compound & space group & method & saturation magnetisation μ_0M_s [T] \\
\hline
Co2InSnO6 & R3 & r2SCAN+U & 0.32 \\